DFT results

ωB97X-D3(BJ) run on intermediate of the gas-phase ligand exchange Ni(acac)2 + BH3 → NiH(acac) + BH2OC(CH3)(CHC(CH3)(O)), triplet, with both the old and the new bonds; acac: acetylacetonate finished: r(B–O) for the bond made in the reaction = 1.57 Å, Mayer bond index of the B-O bond that the reaction creates = 0.54
r²SCAN+rVV10 with PBEsol's Born charges and ε∞ run on rutile-structured TiO₂ with Bi-for-Ti and F-for-O substitutions (1 and 1, respectively, per 8-f.u. supercell), lowest arrangement found, stress-free, space group Cm, the ideal rutile cell's axes a ≤ b, single domain at 0 K and fixed strain (remark: this method missed its lab check; undoped rutile TiO2 comes out much too soft) finished: secant permittivity along c between ±1 MV/cm = 67.0, field-induced polarisation along c at 1 MV/cm, stiffer sense = 5.74 μC/cm2, stored energy density at 1 MV/cm along c (stiffer field polarity) = 2.85 J/cm³, dielectric polarization induced by a c-axis bias of 1 MV/cm of the softer polarity = 5.95 μC/cm2, stored energy density at 1 MV/cm along c (softer field polarity) = 3.00 J/cm³
PBE0-D3(BJ)//ωB97X-D3(BJ) run on gaseous 4-NCC6H4NH2, name: 4-aminobenzonitrile (remark: not checked against measurements; more diffuse functions might bind the anion more; the ion is at best metastable) finished: vertical detachment energy (VDE) of the anion = 0.30 eV
r2SCAN run on 4H-SiC (P63mc), interstitial N next to interstitial O, 4H polytype, charge -1, Cs symmetry finished: N–C bond length at the defect = 1.416 Å, O–C bond length at the defect = 1.430 Å, total spin moment m_spin = 0 μ_B
rev-vdW-DF2//r²SCAN+rVV10 run on Ge(110) with a single hydrogen atom chemisorbed on each first-layer germanium atom, etch step (*Ge)(*GeH)2GeH + HCl(g) → (*Ge)(*GeH)2GeCl + H2(g) (HCl replacing H), 1.36 nm² cell (remark: r2SCAN+rVV10 missed its lab check on barriers) finished: barrier height ΔE‡ above the adsorbed pre-reaction complex = 1.18 eV, relative TS energy (separated reactants = 0) = 1.02 eV
B3LYP-D4/C-PCM with no outer waters run on C₄H₆NO₄⁻ anion in water, singlet, protonated at amine N; ligand, in any protonation state: iminodiacetate finished: bond distance d(N–H) for the H with the most positive atomic charge = 1.031 Å, vibrational zero-point energy = 293.5 kJ/mol
HSE06 ΔSCF on r²SCAN+rVV10 geometries run on α-cristobalite SiO2(101) with 4.9 Si-CH3 per nm², N atom (in F2N; bonded to 2 F, and to C of the surface) of reacted NF3 (split into CH3F2N (with CH3 from the slab, with no bond to the surface) and F (on Si)), coverage 0.61 per nm² (remark: not checked against measurements; other products may be lower; less sure, as electrons probably drifted into a level that the hole pulls down) finished: N 1s binding energy shift relative to N bonded to 3 F in gas-phase NF₃ = -5.03 eV
harmonic transition-state theory on rev-vdW-DF2 run on SiBrCl₃* → SiBrCl₂* + Cl* on the Si-terminated Mo₅Si₃(110) surface (remark: this method missed its lab check on barriers) finished: log₁₀ of the forward rate constant kf (s⁻¹) at 200 °C = 7.1, log₁₀ of the forward rate constant kf (s⁻¹) at 300 °C = 8.0, log₁₀ of the forward rate constant kf (s⁻¹) at 400 °C = 8.7, log₁₀(k_−1/s⁻¹), reverse step, per site with θ = 1 for each reacting adsorbate, T = 300 °C = -5.9, log10 of the reaction probability per incident gas molecule at 300 °C = -5.1
B2GP-PLYP-D3(BJ)//ωB97X-D3(BJ) run on gaseous Ti(NH3), name: amminetitanium (remark: not checked against measurements) finished: vertical ionisation energy (VIE) = 5.30 eV, adiabatic ionization potential = 5.30 eV
DD-RSH-CAM run on BN (F-43m), Fe on B's site finished: d_min(Fe–N), q = +2 = 1.79 Å, Fe dopant offset from the lattice site at q = +2 = 0.01 Å, d_min(Fe–N), q = +1 = 1.72 Å, Fe dopant offset from the lattice site at q = +1 = 0.01 Å, d_min(Fe–N), q = 0 = 1.81 Å, Fe dopant offset from the lattice site at q = 0 = 0.00 Å
r²SCAN+rVV10 run on Ti-alloyed polar Pca2₁ Hf₀.₅Zr₀.₅O₂ with Ti on 6.25% of cation sites, (001) film at -2% biaxial strain, one quasi-random Hf15Zr15Ti2O64 cell (remark: not checked against measurements) finished: lattice parameter a = 5.138 Å, lattice parameter b = 4.918 Å, c-axis lattice parameter = 5.114 Å
r2SCAN run on Rh (Fm-3m), in shear on (111) along [11-2], other stresses relaxed finished: strain perpendicular to the slip plane at a shear strain of 17.5% = 2.3 %